DFT results

Task: estimate the DFT (LDA) result for hexagonal Hf6CoSe2 (space group P-62m).
Answer: atomic volume 17.7 A^3/atom

Q: What does DFT-r2SCAN give for Ag2Al (space group I4/mmm)?
A: The atomic volume is 16.3 A^3/atom.

Task: estimate the DFT-r2SCAN result for rhombohedral Zr4Ir2Co (space group R-3m).
Answer: atomic volume 19.4 A^3/atom

Q: What does PET-OMat-S+D3(BJ) (machine-learned potential) give for orthorhombic SnSSe (space group Pccm)?
A: The atomic volume is 30.2 A^3/atom.

Q: What does DFT-HSE06 give for Ba3NiRu2Ir3As6 (space group F222)?
A: The atomic volume is 21.1 A^3/atom.

Q: What does EAM (force field) give for AuPd3 (space group Cmmm) (at 6 GPa)?
A: The atomic volume is 14.8 A^3/atom.

Q: What does revTPSS give for orthorhombic BaPbSn2O6 (space group Amm2)?
A: The atomic volume is 14.2 A^3/atom.

Task: estimate the DFT-r2SCAN result for tetragonal BaPtCdGa2 (space group I-4m2) (uniaxial strain ε = -2.25% along [110]).
Answer: atomic volume 23.0 A^3/atom

Q: What does DFT-PBEsol give for tetragonal ordered MgSn0.5Si0.5N2 (space group I-42m) (P = 4.5 GPa)?
A: The atomic volume is 11.8 A^3/atom.

Q: What does rigid-ion Morse (force field) give for orthorhombic ordered Ba0.5Sr0.5ZrO3 (space group Pmma) (ordered, space group Pmma, 67% unlike pairs)?
A: The atomic volume is 14.5 A^3/atom.

Task: estimate the HSE03 result for monoclinic Ir8AgAu (space group P2/m).
Answer: atomic volume 14.6 A^3/atom

Q: What does HSE12s give for tetragonal GaCu2Ag (space group P4/mmm)?
A: The atomic volume is 14.3 A^3/atom.

Q: What does MS2 give for orthorhombic ordered MgTe0.2Se0.8 (space group Immm)?
A: The atomic volume is 21.4 A^3/atom.

Q: What does DFT-r2SCAN give for trigonal Ga2In4As3Sb3 (space group P3m1)?
A: The atomic volume is 30.0 A^3/atom.

Q: What does DFT-PBEsol give for rhombohedral MoFeIrGe (space group R3m)?
A: The atomic volume is 13.5 A^3/atom.

Task: estimate the HISS result for hexagonal YRu2Cd3 (space group P6/mmm) (P = 20 GPa).
Answer: atomic volume 17.4 A^3/atom